Computed values

Within r²SCAN+rVV10, In2MgS4 (space group Fd-3m) is found to have a mass per unit volume of 4.07 g cm⁻³, an E_hull (compound itself excluded from the hull) of -18 meV per atom and an energy of cohesion of 3.83 eV/atom. As measured, it has a density of 4.132 g/cm³ (spinel, X-ray density).
In2CaO4 (space group Fd-3m) was studied in r²SCAN, where its mass per unit volume equals 5.55 g cm⁻³, its E_hull (compound itself excluded from the hull) equals 16 meV per atom and its energy of cohesion equals 4.85 eV/atom.
Within PBE, B2 CuPd is found to have a mass per unit volume of 10.30 g cm⁻³, an E_hull (compound itself excluded from the hull) of -24 meV per atom, an energy of cohesion of 3.73 eV/atom and an electronic density of states at the Fermi level N(EF) of 0.69 per eV per atom.
TlBO2 (space group Cmc21) was studied in r²SCAN+rVV10, where its mass per unit volume equals 6.93 g cm⁻³, its E_hull (compound itself excluded from the hull) equals 64 meV per atom and its energy of cohesion equals 5.51 eV/atom.
NiZrP (space group P-6m2) was studied in PBEsol, where its mass per unit volume equals 6.95 g cm⁻³ and its electronic density of states at the Fermi level N(EF) equals 0.62 per eV per atom.
Within r²SCAN, ordered Cu3Ga0.5Al0.5 (space group P4/mmm) is found to have a mass per unit volume of 8.22 g cm⁻³, an E_hull (compound itself excluded from the hull) of 9 meV per atom, an energy of cohesion of 3.87 eV/atom and an electronic density of states at the Fermi level N(EF) of 0.30 per eV per atom.
ZnMg2F6 (space group P42/mnm) was studied in r²SCAN, where its mass per unit volume equals 3.80 g cm⁻³, its E_hull (compound itself excluded from the hull) equals 1 meV per atom and its energy of cohesion equals 4.55 eV/atom.
Within r²SCAN, PtMgBa (space group Pnma) is found to have a mass per unit volume of 7.37 g cm⁻³, an E_hull (compound itself excluded from the hull) of 29 meV per atom, an energy of cohesion of 3.87 eV/atom and an electronic density of states at the Fermi level N(EF) of 0.33 per eV per atom.